With SCAN+rVV10, we obtain for Sn_Mg in Co4ZrMg in No. 216 (site fraction 1/4) (remark: doubtful: it includes the strain energy of another functional's geometry) a ΔE_sub of -0.20 eV. Calculations on Si_Pd in CsCl-type PdMn (site fraction 1/16) with PET-OMat-S (machine-learned potential) yield a ΔE_sub of 0.76 eV. Calculations on S substituting for Se (site 2 of 8) in Hf2ZrSnSe8 in P3m1 (1 in 24) with PET-MAD-S 1.6 (machine-learned potential) (remark: doubtful: it includes the strain energy of another functional's geometry) yield a ΔE_sub of -0.39 eV. With r2SCAN+D3(BJ)+SOC, we obtain for As_S (site 1 of 2) in CdCu2GeS3Te in No. 8 (site fraction 1/12) (remark: doubtful: it includes the strain energy of another functional's geometry) a ΔE_sub of 1.49 eV. Calculations on Sn_Sb (site 2 of 4) in Bi2Sb4Te9 in No. 156 (site fraction 1/12) with r2SCAN+D3(BJ) yield a ΔE_sub of -0.11 eV. Calculations on Al substituting for Ga in AgCd2GaSe4 in I-42m (1 in 5) with PET-OMat-S+D3(BJ) (machine-learned potential) yield a ΔE_sub of -0.67 eV. With DFT (r2SCAN), we obtain for Sn_Bi in BiPd4Pt in No. 12 (site fraction 1/6) a ΔE_sub of -1.04 eV. Calculations on Bi substituting for Sc (site 2 of 2) in Sc3Hf2ZrN6 in C2/m (1 in 12) with hybrid DFT (HSE06) (remark: doubtful: it includes the strain energy of another functional's geometry) yield a ΔE_sub of 8.54 eV. With optB88-vdW, we obtain for B_As in enargite Cu3AsS4 (site fraction 1/4) (remark: doubtful: it includes the strain energy of another functional's geometry) a ΔE_sub of -1.05 eV. With rVV10, we obtain for S substituting for Se (next to 3 As) in Sn2As2Se5 in P-3m1 (1 in 20) a ΔE_sub of -0.01 eV. With r2SCAN+rVV10, we obtain for Ag_Ni (next to 3 Al, 1 Cu, 3 Ni and 4 Ti) in Al2CuNi3Ti2 in No. 156 (site fraction 1/12) a ΔE_sub of 1.55 eV. Calculations on As_Fe (next to 4 Fe and 4 Ga) in D03 GaFe3 (site fraction 1/24) with SevenNet-l3i5 (machine-learned potential) yield a ΔE_sub of 0.95 eV. Calculations on Ti substituting for Sn in Pd2Sn in Pnma (1 in 8) with rev-vdW-DF2 (remark: doubtful: it includes the strain energy of another functional's geometry) yield a ΔE_sub of -0.81 eV. Calculations on Zn_In (next to 3 As and 1 P) in Ga3In2P2As3 in No. 8 (site fraction 1/6) with MACE-MPA-0 (machine-learned potential) yield a ΔE_sub of -0.16 eV. With hybrid DFT (HSE06), we obtain for Ni_Fe in Zn4FeZr in No. 216 (site fraction 1/4) (remark: doubtful: it includes the strain energy of another functional's geometry) a ΔE_sub of -1.35 eV. Calculations on Sn_Zr (site 3 of 3) in Zr5HfN5 in No. 2 (site fraction 1/15) with TM (remark: doubtful: it includes the strain energy of another functional's geometry) yield a ΔE_sub of 4.92 eV. Calculations on Sn_Sb in Cd2YSbO6 in No. 146 (site fraction 1/4) with DFT (r2SCAN) (remark: doubtful) yield a ΔE_sub of 1.76 eV. With DFT-PBEsol, we obtain for Na_Ta in hexagonal ditantalum nitride in No. 162 (site fraction 1/18) a ΔE_sub of 2.60 eV. With DFT (LDA), we obtain for Ru_Al in w-aluminum nitride (site fraction 1/36) (remark: doubtful: it includes the strain energy of another functional's geometry) a ΔE_sub of 7.03 eV. With DFT-PBEsol, we obtain for Br_S (site 4 of 4) in SnPb2S2Se in No. 6 (site fraction 1/8) a ΔE_sub of 0.06 eV. With DFT (r2SCAN), we obtain for Ag substituting for In (site 2 of 3) in Cu2In3Ga in P-4m2 (1 in 12) (remark: doubtful) a ΔE_sub of 0.29 eV. With hybrid DFT (HSE06), we obtain for Cd_In (site 1 of 4) in Ga3In4As3Sb4 in No. 1 (site fraction 1/8) (remark: doubtful: it includes the strain energy of another functional's geometry) a ΔE_sub of 0.69 eV. Calculations on Pd_Ag in Zn2AgSc in No. 216 (site fraction 1/8) with hybrid DFT (HSE06) yield a ΔE_sub of -1.31 eV. Calculations on Pb substituting for Sn (site 1 of 2) in MgZnSn2As4 in I-4 (1 in 10) with DFT (r2SCAN) yield a ΔE_sub of 0.59 eV. With BEEF-vdW, we obtain for Ni_Cu in CuYSrSeTe2 in No. 63 (site fraction 1/6) (remark: doubtful: it includes the strain energy of another functional's geometry) a ΔE_sub of 0.62 eV. Calculations on Pd_Cu (site 2 of 4) in GaCu8Y3 in No. 8 (site fraction 1/24) with DFT-PBEsol yield a ΔE_sub of -1.14 eV. With PET-OMat-S (machine-learned potential), we obtain for Sn_In (site 1 of 2) in In6ZnY in No. 123 (site fraction 1/24) a ΔE_sub of -0.13 eV. With MACE-MPA-0 (machine-learned potential), we obtain for Cd_In in AlGa3In4Se8 in No. 111 (site fraction 1/8) a ΔE_sub of 0.26 eV. With rMS-RPBEl, we obtain for W substituting for Mo in Nb2MoRu in Fm-3m (1 in 8) (remark: doubtful: it includes the strain energy of another functional's geometry) a ΔE_sub of 0.31 eV. Calculations on Se_C (site 2 of 2) in Lu4B3C4 in No. 10 (site fraction 1/16) with hybrid DFT (HSE06) (remark: doubtful: the cells may differ in a second way, such as a distortion that only some of them made, so their differences needn't come from the stated change) yield a ΔE_sub of 0.75 eV. Calculations on Al_Mo in MoCs2Br6 in No. 225 (site fraction 1/4) with PET-OMat-S (machine-learned potential) yield a ΔE_sub of -1.67 eV. With PBEsol+D3, we obtain for In_Ge (site 1 of 6) in SnGe3Si in No. 8 (site fraction 1/18) (remark: doubtful: it includes the strain energy of another functional's geometry) a ΔE_sub of 0.50 eV.